DFT results

Crystal  System  Method  Remark  Result
CH₃ adsorbed on Rh(211) with an Cl precoverage of 5.6 nm⁻²  lateral cell area: 1.07 nm²  optB88-vdW//rev-vdW-DF2  the same calculation in rev-vdW-DF2 missed its lab check on clean surfaces  adsorption energy (negative if bound) -1.91 eV; change in adsorption energy from the clean surface (positive if weaker) 0.44 eV
GaMe3 adsorbed on Si(111), with one OH on each top Si atom  adsorbed without dissociation, 0.87/nm²  RPBE-D3//r2SCAN+rVV10  not checked against measurements; an idealized termination  adsorption energy (negative if bound) -0.54 eV
H2O2 adsorbed on Ir(111) precovered with 7.8 CO per nm²  1.03 nm² cell  r2SCAN+rVV10//rev-vdW-DF2  the same calculation in rev-vdW-DF2 missed its lab check on clean surfaces  adsorption energy (negative if bound) -0.62 eV
atomic F adsorbed on Si-terminated TaSi₂(101̄2) precovered with 19.6 F per nm²  lateral cell area: 1.53 nm²  RPBE//rev-vdW-DF2  the same calculation in rev-vdW-DF2 missed its lab check on clean surfaces; the surface itself rearranges; the layer rearranges into a lower form than its reference; the layer has a lower arrangement that the search missed; may include a further rebuilding of the surface  adsorption energy (negative if bound) -4.59 eV; change in adsorption energy from the clean surface (positive if weaker) 0.11 eV
adsorbed W(CO)₆ on the clean p(2×2)-reconstructed Si₀.₅Ge₀.₅(100) surface with buckled dimers  adsorbed without dissociation, 0.82/nm²  RPBE-D3//r2SCAN+rVV10  the same calculation in r2SCAN+rVV10 missed its lab check; one random arrangement of the alloy  adsorption energy (negative if bound) -0.48 eV
EtOH adsorbed on fluorinated wurtzite ZnO(0001), with 5.6 bridging F per nm²  adsorbed without dissociation, 0.92/nm²  HSE06-D3//r2SCAN+rVV10  not checked against measurements; the slab has an unscreened polarization field; a bond of the surface opens  adsorption energy (negative if bound) -1.40 eV
CH₃CH₂OH adsorbed on Mo(110) with an Cl precoverage of 8.9 nm⁻²  lateral cell area: 1.12 nm²  RPBE//rev-vdW-DF2  the same calculation in rev-vdW-DF2 missed its lab check on clean surfaces  adsorption energy (negative if bound) 0.19 eV
OH/α-cristobalite SiO₂(101) with 4.9 Cl nm⁻²  adsorbed without dissociation, 0.61/nm²  ωB97M-V//r2SCAN+rVV10  not checked against measurements; at best metastable, as a reacted form is lower in r2SCAN+rVV10  adsorption energy (negative if bound) -0.14 eV